Calculations on BAl3P2As2 (space group Pmm2) with PBEsol (remark: doubtful) yield a static dielectric constant of 12.

With r2SCAN+D3(BJ), we obtain for Ca4H6BrCl (space group C2/m) (+1.5% biaxial strain in the (010) plane, other dimensions held) a static dielectric constant of 14.

With PBEsol, we obtain for Zn6S5Te (space group Cm) (remark: doubtful) a static dielectric constant of 10.

Calculations on Al3GaP2Bi2 (space group C2) with PBEsol (remark: doubtful) yield a static dielectric constant of 17.